Relaxed structures from a DFT study of these cases:
- an O vacancy with added 2 H near the interface of amorphous HfO2 on monolayer MoS2
- an O vacancy near the interface of amorphous HfO2 on monolayer MoS2

They can include metastable forms and reference structures, such as a clean host or a free molecule. Learned potentials proposed many of the starting structures, and made any amorphous part.

A periodic cell (H10Hf46Mo16O95S32, charge +2), relaxed in r2SCAN+rVV10:
199
Lattice="12.6898 0 0 0 10.9897 0 0 0 19.6023" pbc="T T T"
S 7.777 1.433 1.516
S 10.987 1.44 1.546
S 6.193 4.173 1.533
S 9.396 4.159 1.525
S 12.576 4.163 1.536
S 1.467 6.923 1.527
S 7.78 6.924 1.508
S 10.978 6.908 1.487
S 3.054 9.692 1.537
S 9.389 9.701 1.509
S 12.586 9.69 1.498
S 1.46 1.435 1.556
S 4.611 1.44 1.555
S 3.037 4.177 1.578
S 4.597 6.95 1.57
S 6.198 9.691 1.551
Mo 10.991 8.752 3.03
Mo 3.037 0.518 3.116
Mo 6.207 0.523 3.105
Mo 9.373 0.526 3.072
Mo 12.562 0.504 3.1
Mo 1.454 3.262 3.128
Mo 4.629 3.266 3.119
Mo 7.795 3.266 3.074
Mo 10.979 3.271 3.102
Mo 3.036 6.015 3.117
Mo 6.207 6.013 3.081
Mo 9.377 6.01 3.053
Mo 12.563 6.009 3.071
Mo 1.463 8.756 3.075
Mo 4.626 8.772 3.114
Mo 7.792 8.757 3.066
S 7.795 1.444 4.644
S 10.943 1.422 4.649
S 6.231 4.192 4.646
S 9.376 4.195 4.634
S 1.444 6.933 4.649
S 7.801 6.929 4.625
S 10.954 6.93 4.588
S 9.401 9.646 4.571
S 12.561 9.639 4.609
S 1.438 1.415 4.667
S 4.626 1.433 4.676
S 3.054 4.188 4.689
S 12.552 4.205 4.659
S 4.641 6.931 4.657
S 3.029 9.666 4.663
S 6.23 9.675 4.662
H 9.03 10.131 6.642
H 11.379 7.312 6.875
H 9.068 3.373 7.11
H 2.44 2.001 7.321
O 11.922 10.648 7.285
O 9.165 10.78 7.344
O 12.145 2.548 7.405
O 12.196 7.434 7.38
Hf 10.746 1.177 7.533
O 3.459 6.785 7.455
H 6.366 5.309 7.587
O 5.284 3.684 7.701
O 1.751 4.693 7.721
O 4.259 9.756 7.827
O 9.008 2.814 7.906
O 6.008 6.138 7.938
O 1.862 9.734 7.99
Hf 3.809 4.983 8.148
Hf 3.046 0.396 8.346
O 5.049 1.059 8.32
Hf 1.032 2.888 8.448
O 11.136 4.936 8.438
Hf 12.596 9.239 8.429
O 7.501 8.95 8.451
Hf 6.606 2.547 8.633
Hf 0.18 5.83 8.596
Hf 3.213 8.218 8.705
Hf 5.921 10.18 8.873
O 1.272 7.514 9.13
O 7.45 0.644 9.197
O 1.155 1.109 9.276
Hf 7.129 7.061 9.333
O 10.456 0.693 9.424
O 9.039 6.381 9.35
O 10.663 8.81 9.377
Hf 9.056 10.044 9.369
O 7.436 4.352 9.518
H 4.006 2.575 9.629
O 3.194 3.113 9.557
Hf 9.592 4.361 9.602
O 5.239 8.113 9.632
O 3.615 5.619 10.049
O 0.792 4.17 10.057
O 3.173 0.064 10.289
O 12.173 6.496 10.439
O 0.406 9.7 10.362
O 5.891 2.524 10.488
O 11.148 3.18 10.576
O 8.385 8.503 10.808
O 5.782 10.571 10.808
Hf 10.162 7.328 10.912
O 3.019 8.237 10.87
O 8.547 2.639 10.952
O 6.493 6.239 11.111
Hf 1.137 0.48 11.218
Hf 0.828 7.913 11.229
Hf 10.293 1.551 11.302
O 8.839 10.912 11.274
Hf 7.081 1.067 11.43
O 10.202 5.319 11.361
Hf 4.562 6.88 11.392
Hf 2.764 4.066 11.468
Hf 6.781 4.163 11.531
Hf 12.145 4.68 11.684
Hf 4.033 10.115 11.876
O 1.461 5.558 11.981
O 1.788 2.299 12.061
O 11.573 8.242 12.091
O 12.032 0.754 12.187
O 4.782 4.439 12.16
O 5.264 8.562 12.473
O 2.053 10.257 12.501
Hf 8.211 9.294 12.746
O 6.788 2.47 12.989
O 8.137 4.686 13
O 9.235 7.391 12.958
O 4.509 0.575 13.053
O 1.42 7.92 13.091
O 3.701 6.614 13.24
O 7.134 10.914 13.188
O 9.767 1.697 13.266
O 12.293 3.57 13.355
O 9.91 9.832 13.5
O 2.738 4.055 13.62
O 12.135 6.142 13.635
Hf 1.738 6.111 14.048
Hf 11.133 0.366 14.146
Hf 11.004 7.957 14.055
Hf 1.302 2.591 14.157
O 5.978 5.989 14.19
Hf 8.499 3.032 14.265
Hf 8.025 6.294 14.382
Hf 5.043 7.823 14.373
O 7.187 8.334 14.403
Hf 1.565 9.476 14.422
Hf 5.856 0.883 14.456
Hf 4.594 4.52 14.464
O 12.21 9.603 14.531
O 1.686 0.556 14.672
O 3.521 9.108 14.845
O 4.75 2.528 15.096
O 9.966 6.195 15.124
Hf 11.524 4.792 15.192
O 12.414 1.771 15.338
O 0.895 4.564 15.316
O 10.151 3.281 15.438
O 1.327 7.551 15.423
O 7.491 1.8 15.504
O 7.778 4.54 15.486
O 3.345 5.762 15.526
O 5.681 10.261 15.63
O 10.147 0.553 15.81
O 9.912 8.727 15.871
O 2.237 2.617 16.095
O 11.955 6.553 16.43
O 5.212 7.793 16.396
O 7.827 6.936 16.467
O 5.26 4.519 16.577
Hf 7.066 8.9 16.625
Hf 1.256 0.736 16.73
O 1.606 9.69 16.662
Hf 3.861 9.518 16.869
Hf 11.198 2.095 17.041
Hf 4.21 2.48 17.078
Hf 10.135 7.128 17.11
O 8.056 10.546 17.136
O 11.799 4.091 17.16
O 3.32 0.546 17.283
Hf 1.197 4.001 17.298
Hf 7.182 5.078 17.32
Hf 0.782 7.739 17.291
O 12.045 0.134 17.398
Hf 10.23 10.198 17.365
Hf 7.732 1.569 17.48
Hf 3.772 5.995 17.478
O 3.027 7.923 17.821
O 5.783 1.574 17.87
O 1.585 5.932 17.88
O 0.522 2.226 18.011
O 11.559 8.479 17.951
O 7.819 3.444 18.122
O 3.224 4.001 18.055
O 5.619 9.488 18.141
O 9.724 1.275 18.194
O 9.139 5.671 18.222
O 8.887 8.525 18.239
O 5.654 6.06 18.519
H 5.802 10.369 18.505
H 9.518 4.894 18.651
H 5.82 6.809 19.104
H 8.755 8.341 19.176

A periodic cell (H10Hf46Mo16O95S32, charge +2), relaxed in r2SCAN+rVV10:
199
Lattice="12.6898 0 0 0 10.9897 0 0 0 19.6023" pbc="T T T"
S 7.665 1.423 1.521
S 9.28 4.149 1.531
S 6.077 4.162 1.528
S 12.452 4.158 1.546
S 1.343 6.922 1.536
S 7.663 6.916 1.497
S 10.863 6.907 1.496
S 2.923 9.681 1.545
S 6.072 9.685 1.55
S 9.272 9.698 1.519
S 12.462 9.686 1.521
S 1.335 1.424 1.567
S 4.487 1.428 1.553
S 10.87 1.432 1.567
S 2.91 4.168 1.574
S 4.476 6.936 1.558
Mo 10.867 8.746 3.047
Mo 2.916 0.509 3.122
Mo 6.086 0.515 3.104
Mo 9.254 0.519 3.087
Mo 12.442 0.499 3.121
Mo 1.333 3.254 3.132
Mo 4.508 3.257 3.111
Mo 7.675 3.258 3.076
Mo 10.859 3.266 3.116
Mo 2.918 6.006 3.115
Mo 6.089 6.006 3.074
Mo 9.256 6.004 3.051
Mo 12.443 6.003 3.082
Mo 7.668 8.747 3.058
Mo 1.338 8.75 3.094
Mo 4.503 8.759 3.109
S 6.107 4.186 4.64
S 9.25 4.194 4.639
S 7.681 6.924 4.614
S 10.826 6.918 4.596
S 9.263 9.633 4.575
S 12.431 9.636 4.639
S 1.323 1.412 4.677
S 4.508 1.427 4.675
S 7.67 1.437 4.652
S 10.825 1.418 4.671
S 2.939 4.177 4.683
S 12.435 4.199 4.668
S 1.331 6.92 4.658
S 4.523 6.92 4.653
S 2.916 9.657 4.669
S 6.108 9.663 4.657
H 9.038 10.109 6.651
H 11.222 7.374 6.904
H 9.029 3.459 7.143
H 2.385 1.975 7.253
O 12.088 7.485 7.322
O 9.314 10.72 7.346
O 12.108 2.605 7.426
H 6.322 5.444 7.385
Hf 10.672 1.301 7.554
O 1.604 4.756 7.589
O 6.685 6.327 7.562
O 3.632 6.66 7.612
O 12.098 10.883 7.554
O 5.312 3.882 7.776
O 4.295 9.839 7.83
O 8.977 2.839 7.893
O 1.907 9.819 8.003
O 5.13 1.122 8.244
Hf 3.632 4.8 8.257
Hf 3.152 0.52 8.369
O 11.008 4.994 8.355
Hf 12.633 9.209 8.402
H 0.345 0.611 8.545
Hf 1.034 3.01 8.451
Hf 0.061 5.86 8.546
O 7.579 8.998 8.467
Hf 3.242 8.256 8.632
Hf 6.6 2.618 8.656
Hf 5.997 10.219 8.828
O 1.278 7.523 9.019
O 7.491 0.686 9.191
O 0.989 1.077 9.2
Hf 7.203 7.064 9.261
O 10.409 0.792 9.44
O 9.109 6.436 9.434
O 10.725 8.863 9.395
Hf 9.115 10.075 9.401
O 2.939 3.105 9.473
O 7.473 4.397 9.544
Hf 9.6 4.414 9.642
O 5.288 8.11 9.559
O 0.569 4.286 9.91
O 3.7 5.492 10.153
O 3.123 0.196 10.315
O 0.434 9.708 10.325
O 12.188 6.559 10.422
O 5.938 2.541 10.505
O 11.129 3.209 10.609
O 3.037 8.276 10.742
O 5.763 10.603 10.75
O 8.448 8.553 10.84
O 8.549 2.664 11.004
Hf 10.207 7.363 10.958
O 6.481 6.225 11.074
Hf 0.862 7.938 11.185
Hf 1.134 0.466 11.252
Hf 10.296 1.588 11.345
Hf 4.601 6.966 11.296
O 8.864 10.946 11.306
Hf 7.099 1.075 11.429
O 10.252 5.357 11.398
Hf 2.948 3.95 11.454
Hf 6.835 4.166 11.561
Hf 12.184 4.694 11.7
Hf 4.056 10.187 11.864
O 1.773 2.275 12.037
O 1.527 5.393 11.953
O 11.648 8.27 12.127
O 12.038 0.732 12.195
O 4.872 4.238 12.265
O 5.23 8.599 12.461
O 2.056 10.218 12.471
Hf 8.259 9.296 12.767
O 4.521 0.62 13.05
O 6.851 2.43 13.03
O 8.194 4.672 13.023
O 9.284 7.393 12.982
O 1.503 7.866 13.028
O 3.755 6.553 13.123
O 7.111 10.871 13.161
O 9.804 1.686 13.313
O 12.303 3.538 13.362
O 9.955 9.824 13.523
O 2.797 3.984 13.648
O 12.182 6.11 13.592
Hf 1.809 6.055 13.987
Hf 1.326 2.574 14.15
Hf 11.058 7.927 14.08
Hf 11.174 0.345 14.166
O 6.02 5.943 14.17
Hf 8.532 3.016 14.299
Hf 5.042 7.747 14.331
Hf 8.056 6.281 14.389
O 7.187 8.31 14.378
Hf 1.603 9.427 14.4
Hf 5.903 0.876 14.464
Hf 4.655 4.449 14.457
O 1.697 0.524 14.645
O 12.254 9.572 14.554
O 3.569 9.102 14.814
O 4.79 2.483 15.137
O 9.995 6.151 15.117
Hf 11.567 4.765 15.168
O 0.943 4.546 15.299
O 12.446 1.754 15.353
O 1.39 7.513 15.367
O 7.523 1.773 15.536
O 10.185 3.263 15.468
O 7.798 4.523 15.503
O 3.436 5.796 15.458
O 5.717 10.285 15.662
O 10.179 0.528 15.824
O 9.927 8.701 15.873
O 2.262 2.579 16.096
O 11.989 6.582 16.333
O 5.246 7.783 16.349
O 7.857 6.921 16.463
O 5.29 4.497 16.589
Hf 7.093 8.883 16.6
O 1.641 9.661 16.624
Hf 1.276 0.708 16.715
Hf 3.904 9.501 16.841
Hf 11.225 2.086 17.052
Hf 4.234 2.442 17.104
Hf 10.173 7.099 17.102
O 11.838 4.1 17.15
Hf 0.825 7.722 17.238
O 8.085 10.519 17.16
O 3.339 0.515 17.288
Hf 1.23 3.976 17.284
Hf 7.203 5.065 17.332
O 12.076 0.108 17.405
Hf 3.806 5.979 17.44
Hf 10.26 10.174 17.371
Hf 7.75 1.543 17.516
O 1.616 5.918 17.829
O 3.067 7.904 17.785
O 5.802 1.557 17.918
O 11.608 8.438 17.935
O 0.54 2.209 18.005
O 3.247 3.991 18.041
O 7.834 3.428 18.134
O 5.657 9.411 18.137
O 9.753 1.26 18.203
O 9.171 5.651 18.219
O 8.948 8.495 18.243
O 5.668 6.086 18.505
H 9.544 4.869 18.645
H 5.849 10.267 18.55
H 5.827 6.88 19.031
H 8.817 8.309 19.179

A periodic cell (H10Hf46Mo16O95S32, charge +4), relaxed in r2SCAN+rVV10:
199
Lattice="12.6898 0 0 0 10.9897 0 0 0 19.6023" pbc="T T T"
S 7.702 1.423 1.497
S 10.927 1.429 1.521
S 9.321 4.144 1.502
S 6.117 4.159 1.532
S 12.517 4.152 1.518
S 1.409 6.918 1.518
S 7.702 6.908 1.483
S 10.914 6.896 1.457
S 2.989 9.684 1.533
S 6.121 9.683 1.54
S 9.32 9.687 1.478
S 12.529 9.687 1.479
S 1.404 1.427 1.556
S 4.542 1.433 1.557
S 2.972 4.168 1.585
S 4.528 6.931 1.563
Mo 9.304 0.512 3.038
Mo 9.306 5.999 3.023
Mo 12.496 6.002 3.048
Mo 7.724 8.742 3.037
Mo 10.926 8.743 2.998
Mo 2.974 0.506 3.118
Mo 6.141 0.51 3.099
Mo 12.498 0.497 3.087
Mo 1.385 3.252 3.123
Mo 4.561 3.254 3.127
Mo 7.727 3.253 3.062
Mo 10.908 3.263 3.075
Mo 2.969 6.008 3.12
Mo 6.141 6.001 3.078
Mo 1.395 8.75 3.067
Mo 4.559 8.758 3.106
S 9.335 9.631 4.534
S 7.74 1.428 4.628
S 10.866 1.411 4.607
S 6.171 4.179 4.647
S 9.31 4.189 4.612
S 12.475 4.202 4.633
S 1.365 6.927 4.64
S 7.745 6.924 4.599
S 10.88 6.917 4.553
S 12.485 9.638 4.586
S 6.172 9.657 4.648
S 1.374 1.407 4.676
S 4.563 1.416 4.678
S 2.976 4.181 4.698
S 4.577 6.923 4.656
S 2.964 9.649 4.656
H 11.299 7.921 6.58
H 8.823 9.901 6.672
H 2.418 2.713 6.8
H 8.814 3.414 7.073
O 12.046 7.87 7.193
O 11.917 10.89 7.219
O 11.707 2.711 7.311
O 9.086 10.557 7.329
Hf 10.432 1.086 7.394
H 11.296 3.626 7.356
H 6.163 5.436 7.353
O 6.637 6.267 7.515
O 3.424 6.587 7.603
O 2.498 2.608 7.767
O 8.801 2.824 7.849
O 4.235 9.85 7.849
O 5.134 3.9 7.9
O 1.857 9.925 7.947
O 1.211 4.79 8.049
Hf 3.39 4.772 8.23
O 5.075 1.136 8.259
O 11.047 4.893 8.305
Hf 12.529 6.208 8.328
Hf 3.052 0.554 8.367
O 7.503 8.906 8.549
Hf 12.61 9.527 8.458
Hf 6.513 2.629 8.639
Hf 3.16 8.275 8.579
Hf 5.965 10.218 8.808
Hf 0.394 3.007 8.87
O 1.134 7.711 8.942
O 7.46 0.669 9.188
Hf 7.117 6.938 9.247
O 10.407 0.677 9.322
O 1.025 1.189 9.294
O 9.095 6.369 9.426
O 10.725 8.805 9.439
Hf 9.074 9.958 9.433
O 5.179 7.979 9.488
O 7.411 4.431 9.562
Hf 9.518 4.353 9.642
O 3.621 5.186 10.168
O 3.186 0.206 10.284
O 11.387 3.104 10.282
O 12.242 6.401 10.325
O 0.456 9.764 10.419
O 5.961 2.517 10.524
O 1.132 3.727 10.544
O 2.952 8.193 10.658
O 5.809 10.519 10.741
O 8.704 2.709 10.879
O 8.466 8.492 10.884
Hf 10.181 7.263 10.98
O 6.378 6.191 11.085
Hf 10.356 1.548 11.233
Hf 0.828 7.912 11.177
Hf 1.206 0.539 11.275
Hf 4.501 6.927 11.254
O 8.919 10.945 11.271
Hf 7.118 1.027 11.4
O 10.315 5.202 11.357
Hf 6.775 4.153 11.611
Hf 2.849 4.001 11.779
Hf 12.291 4.662 11.774
Hf 4.088 10.21 11.889
O 1.496 5.563 12.05
O 11.645 8.156 12.081
O 12.089 0.801 12.157
O 2.077 2.142 12.315
O 4.882 4.154 12.402
O 5.137 8.532 12.428
O 2.136 10.262 12.5
Hf 8.282 9.267 12.793
O 4.652 0.661 12.978
O 6.961 2.408 12.969
O 8.191 4.688 13.001
O 9.321 7.35 12.991
O 1.485 7.925 13.034
O 3.729 6.492 13.102
O 7.157 10.854 13.147
O 9.847 1.721 13.198
O 12.416 3.495 13.352
O 9.995 9.814 13.486
O 12.182 6.085 13.64
O 2.748 4.096 13.804
Hf 11.175 0.386 14.137
Hf 1.78 6.133 14.082
Hf 11.079 7.945 14.092
O 6.033 5.933 14.199
Hf 1.389 2.523 14.278
Hf 8.58 3.03 14.269
Hf 5.012 7.708 14.338
Hf 8.072 6.28 14.406
O 7.182 8.296 14.35
Hf 1.617 9.469 14.419
Hf 5.954 0.891 14.472
O 12.27 9.625 14.486
Hf 4.672 4.477 14.55
O 1.786 0.516 14.749
O 3.566 9.073 14.839
O 10.019 6.167 15.149
O 4.789 2.471 15.155
Hf 11.581 4.784 15.253
O 12.476 1.719 15.372
O 10.236 3.248 15.431
O 0.943 4.578 15.396
O 1.293 7.574 15.404
O 7.561 1.798 15.506
O 7.83 4.519 15.497
O 3.487 5.934 15.49
O 5.716 10.314 15.65
O 10.197 0.537 15.797
O 9.989 8.7 15.849
O 2.272 2.586 16.182
O 5.268 7.814 16.355
O 11.994 6.535 16.458
O 7.871 6.931 16.457
O 5.298 4.501 16.608
Hf 7.087 8.891 16.602
O 1.649 9.657 16.682
Hf 1.295 0.691 16.803
Hf 3.916 9.504 16.865
Hf 11.243 2.068 17.071
Hf 4.252 2.432 17.144
Hf 10.171 7.112 17.128
O 8.101 10.535 17.087
O 11.824 4.069 17.211
Hf 7.231 5.069 17.336
Hf 0.816 7.738 17.312
O 12.075 0.103 17.425
O 3.358 0.515 17.353
Hf 1.227 3.987 17.369
Hf 10.259 10.18 17.358
Hf 7.772 1.548 17.499
Hf 3.818 6.001 17.495
O 3.086 7.915 17.824
O 5.835 1.551 17.924
O 1.635 5.934 17.885
O 11.596 8.461 17.962
O 0.539 2.197 18.058
O 7.867 3.429 18.117
O 3.269 4.005 18.069
O 5.676 9.449 18.137
O 9.756 1.24 18.196
O 9.17 5.663 18.234
O 8.92 8.524 18.215
O 5.704 6.093 18.509
H 5.857 10.317 18.533
H 9.551 4.889 18.667
H 5.88 6.859 19.069
H 8.785 8.377 19.158

A periodic cell (H10Hf46Mo16O95S32, charge +4), relaxed in r2SCAN+rVV10:
199
Lattice="12.6898 0 0 0 10.9897 0 0 0 19.6023" pbc="T T T"
S 7.747 1.477 1.503
S 10.972 1.485 1.528
S 6.161 4.216 1.537
S 9.369 4.197 1.506
S 12.564 4.204 1.529
S 10.96 6.948 1.46
S 1.453 6.97 1.523
S 7.747 6.966 1.485
S 3.034 9.745 1.54
S 6.165 9.745 1.546
S 9.367 9.745 1.476
S 12.574 9.744 1.481
S 1.45 1.486 1.567
S 4.583 1.492 1.57
S 3.014 4.225 1.595
S 4.572 6.993 1.568
Mo 9.351 0.568 3.045
Mo 9.351 6.053 3.025
Mo 7.771 8.801 3.039
Mo 10.971 8.797 2.999
Mo 3.014 0.564 3.132
Mo 6.186 0.57 3.107
Mo 12.544 0.553 3.095
Mo 1.431 3.307 3.14
Mo 4.603 3.315 3.135
Mo 7.775 3.308 3.064
Mo 10.953 3.318 3.084
Mo 3.014 6.065 3.127
Mo 6.186 6.064 3.079
Mo 12.54 6.055 3.055
Mo 1.439 8.805 3.069
Mo 4.604 8.817 3.112
S 9.383 9.687 4.538
S 7.787 1.485 4.633
S 10.912 1.467 4.62
S 6.223 4.242 4.641
S 9.354 4.245 4.617
S 12.517 4.256 4.647
S 1.407 6.984 4.645
S 7.792 6.983 4.601
S 10.922 6.971 4.555
S 12.53 9.69 4.588
S 1.414 1.462 4.691
S 4.608 1.476 4.688
S 3.019 4.242 4.713
S 4.622 6.982 4.662
S 3.005 9.704 4.663
S 6.219 9.714 4.653
H 11.278 8.035 6.606
H 8.851 9.957 6.671
H 4.864 3.144 6.965
H 8.837 3.387 7.1
H 6.231 5.449 7.174
O 12.027 7.931 7.208
O 11.926 10.869 7.192
O 9.092 10.601 7.349
Hf 10.494 1.1 7.42
O 11.748 2.74 7.417
H 11.318 3.674 7.548
O 6.582 6.279 7.514
O 3.38 6.572 7.6
O 5.142 3.77 7.658
O 4.233 9.854 7.841
O 8.836 2.793 7.874
O 1.869 9.925 7.946
O 1.189 4.846 8.024
O 2.571 2.656 8.134
O 5.127 1.132 8.223
Hf 3.282 4.735 8.2
O 10.946 4.922 8.238
Hf 12.458 6.22 8.294
Hf 3.058 0.6 8.376
O 7.507 8.9 8.524
Hf 12.643 9.57 8.502
Hf 3.135 8.275 8.555
Hf 6.651 2.496 8.716
Hf 0.611 2.912 8.786
Hf 5.952 10.178 8.796
O 1.096 7.708 8.929
O 7.474 0.656 9.195
Hf 7.093 6.946 9.235
O 10.429 0.639 9.344
O 0.905 1.016 9.28
O 9.046 6.346 9.435
Hf 9.078 9.945 9.435
O 7.36 4.375 9.521
O 5.176 8.001 9.479
O 10.709 8.783 9.46
Hf 9.503 4.343 9.641
O 3.619 5.122 10.111
O 3.184 0.218 10.285
O 11.298 3.13 10.322
O 12.197 6.352 10.288
O 5.941 2.469 10.535
O 1.072 3.651 10.542
O 0.458 9.7 10.484
O 2.931 8.145 10.628
O 5.821 10.491 10.732
O 8.631 2.669 10.861
O 8.429 8.472 10.878
Hf 10.148 7.252 10.98
O 6.353 6.161 11.053
Hf 10.338 1.55 11.228
Hf 4.479 6.913 11.239
Hf 0.811 7.825 11.164
Hf 1.182 0.498 11.28
O 8.884 10.922 11.277
O 10.269 5.204 11.368
Hf 7.091 0.996 11.468
Hf 6.751 4.13 11.604
Hf 2.817 3.961 11.748
Hf 12.241 4.609 11.725
Hf 4.092 10.211 11.879
O 1.463 5.542 11.993
O 11.632 8.093 12.08
O 12.067 0.79 12.157
O 2.064 2.113 12.317
O 4.852 4.124 12.375
O 5.109 8.509 12.415
O 2.162 10.262 12.513
Hf 8.268 9.244 12.792
O 4.72 0.665 12.929
O 6.935 2.403 12.995
O 8.164 4.67 12.993
O 9.294 7.337 12.994
O 1.483 7.913 13.014
O 3.705 6.463 13.07
O 9.822 1.711 13.195
O 7.175 10.839 13.207
O 12.393 3.493 13.345
O 9.99 9.788 13.468
O 12.185 6.079 13.655
O 2.716 4.087 13.773
Hf 11.152 0.363 14.129
Hf 1.744 6.111 14.052
Hf 11.067 7.918 14.091
O 6.009 5.903 14.176
Hf 1.362 2.51 14.269
Hf 8.563 3.02 14.275
Hf 4.979 7.674 14.33
O 7.147 8.273 14.344
Hf 8.047 6.264 14.4
Hf 1.607 9.451 14.408
Hf 5.943 0.882 14.503
Hf 4.643 4.455 14.528
O 12.257 9.602 14.48
O 1.762 0.501 14.744
O 3.559 9.067 14.832
O 4.753 2.451 15.146
O 9.996 6.145 15.139
Hf 11.567 4.769 15.24
O 12.451 1.706 15.363
O 10.218 3.233 15.432
O 0.928 4.56 15.391
O 1.297 7.554 15.389
O 7.543 1.789 15.52
O 7.809 4.507 15.496
O 3.473 5.924 15.461
O 5.688 10.306 15.675
O 10.174 0.518 15.789
O 9.957 8.684 15.844
O 2.248 2.571 16.174
O 5.246 7.79 16.343
O 11.975 6.535 16.43
O 7.847 6.914 16.452
O 5.274 4.484 16.59
Hf 7.066 8.871 16.6
O 1.633 9.642 16.671
Hf 1.273 0.675 16.794
Hf 3.899 9.492 16.862
Hf 11.222 2.056 17.063
Hf 4.225 2.421 17.141
Hf 10.151 7.098 17.119
O 8.076 10.519 17.09
O 11.804 4.062 17.204
Hf 7.206 5.053 17.333
Hf 0.799 7.725 17.293
O 12.054 0.087 17.413
O 3.335 0.501 17.352
Hf 1.205 3.973 17.363
Hf 10.238 10.165 17.354
Hf 7.751 1.532 17.512
Hf 3.797 5.99 17.473
O 3.068 7.9 17.814
O 5.811 1.548 17.921
O 1.613 5.923 17.868
O 0.513 2.183 18.049
O 11.577 8.446 17.95
O 7.85 3.418 18.117
O 3.247 3.995 18.061
O 5.659 9.396 18.145
O 9.74 1.224 18.193
O 9.145 5.654 18.229
O 8.903 8.508 18.216
O 5.673 6.074 18.502
H 5.849 10.243 18.576
H 9.526 4.882 18.666
H 5.841 6.847 19.056
H 8.763 8.334 19.154
